Simulation summary

[r²SCAN] In_i in amorphous InGaZnO4, E_F at midgap (remark: not checked against measurements; a learned potential made the glass): stable charge state q = 3 e
[HSE06 on r2SCAN geometries] gallium mononitride [P63mc], interstitial Mg atom at an edge-type threading dislocation (a-type), Burgers vector 1/3⟨11-20⟩, line along [0001], glide plane (1-100), core structure: 5/7 ring, one defect per 10.4 Å of line (remark: not checked against measurements): stable q (core site, E_F 51% of the way from VBM to CBM) = 0.00 e, equilibrium charge state q in the bulk for E_F = E_VBM + 51% of E_g = 2 e, charge transition level ε(0/-1) at the dislocation core, relative to the bulk VBM = 2.46 eV, charge transition level ε(-1/-2) at the dislocation core, relative to the bulk VBM = 2.59 eV
[r²SCAN] an extra K atom in silicon-rich hydrogenated amorphous silicon nitride (SiN:H) with 13% H, Fermi level at mid-gap (remark: not checked against measurements; the glass is a bond-switching model): stable charge state q = 1 e
[HSE06 on r2SCAN geometries] Al_i in amorphous Y2O3, E_F at midgap (remark: not checked against measurements; a learned potential made the glass): stable charge state q = 3 e
[DD-PBE0 on r2SCAN geometries] Al_i in amorphous LaAlO3, E_F at midgap (remark: not checked against measurements; a learned potential made the glass): stable charge state q = 3 e
[PBEsol on r2SCAN geometries] Na_i in amorphous WO3, E_F at midgap (remark: not checked against measurements; a learned potential made the glass): stable charge state q = 1 e
[r2SCAN+rVV10 on r2SCAN geometries] isolated Al atom dissolved in a-SiOₓ of composition x = 1.5, E_F at midgap (remark: not checked against measurements; the glass is a bond-switching model; no lower charge was tried): stable charge state q = 0.00 e
[r²SCAN] Li dissolved interstitially in a-Si:H with 10% H, E_F at midgap (remark: not checked against measurements; a learned potential made the glass): stable charge state q = 1 e
[PBEsol on r2SCAN geometries] Cu_i in amorphous HfSiO4, E_F at midgap (remark: not checked against measurements; a learned potential made the glass): stable charge state q = 1 e
[r2SCAN+rVV10 on r2SCAN geometries] Cu interstitial in hydrogenated amorphous silicon carbonitride (a-SiCN:H, 39 at.% H), E_F at midgap (remark: not checked against measurements; the glass is a bond-switching model; no lower charge was tried): stable charge state q = -1 e
[HSE06 on r2SCAN geometries] Rh interstitial in hydrogenated amorphous silicon carbonitride (a-SiCN:H, 39 at.% H), E_F at midgap (remark: not checked against measurements; the glass is a bond-switching model; no lower charge was tried): stable charge state q = 0.00 e
[PBEsol on r2SCAN geometries] an extra Cu atom in amorphous TiO2, Fermi level at mid-gap (remark: not checked against measurements; a learned potential made the glass): stable charge state q = 2 e